## gaseous Ir(hfac)(cod), name: (1,5-cyclooctadiene)(hexafluoroacetylacetonato)iridium
G0W0@ωB97X-D3(BJ)//ωB97X-D3(BJ) results
remark: not checked against measurements
vertical ionization energy from occupied level 43 (counted from the HOMO, degenerate levels as one): 32.7 eV
vertical ionization energy from occupied level 44 (counted from the HOMO, degenerate levels as one): 38.3 eV
vertical ionization energy from occupied level 45 (counted from the HOMO, degenerate levels as one): 41.0 eV